Computed values

Compound, Case, Theory, Remark, Initial-state Ga 1s core-level shift (CLS) from the mean Ga binding energy in the defect-free film [eV], Initial-state chemical shift of the Ga 1s XPS binding energy from the same atom's defect-free value [eV]
amorphous InGaZnO_x (In/Ga/Zn molar ratio 1/4/1), "Ga atom (bonded to 4 O; to 5 O without the defect; 3.45 Å from the defect) at an O vacancy (charge +2; the missing O was bonded to 1 In, 1 Ga and 1 Zn; nearest metals Ga at 2.0 Å, Zn at 2.3 Å, In at 2.8 Å, Ga at 3.1 Å and Zn at 3.1 Å)", r²SCAN, "not checked against measurements; a learned potential made the glass; includes a lasting rearrangement of the glass; without the cell's charged background, about 0.2 eV higher per unit of positive charge; with the core hole its sign may differ", 0.14, 0.22